| compound | system | theory | remark | result |
|---|---|---|---|---|
| V_O–H pair near the orthorhombic Hf₀.₅Zr₀.₅O₂(100)/amorphous SiO₂ heterointerface | within orthorhombic-phase Hf₀.₅Zr₀.₅O₂ at a distance of 3.0 Å from interface 1 | HSE06 | one site in one model; the passivant doesn't stay bonded at the defect; a nearby site is lower; a lower state of another sort isn't counted; its depth differs with its charge; this method missed its lab check | ε(+3/+1) − E_VBM (orthorhombic Hf₀.₅Zr₀.₅O₂) 2.94 eV |
| interstitial O near the interface of orthorhombic Hf0.5Zr0.5O2(100) on amorphous Al2O3 | 2.4 Å into the amorphous Al2O3 from interface 1, bonded to 4 Al at charge 0, bonded to 3 Al at charge -2 | TASK | one site in one model; a metastable level in HSE06; not converged with the cell's size; the same calculation in HSE06 missed its lab check | ε(0/-1) − E_VBM (orthorhombic Hf₀.₅Zr₀.₅O₂) 1.96 eV; ε(-1/-2) − E_VBM (orthorhombic Hf₀.₅Zr₀.₅O₂) 1.55 eV |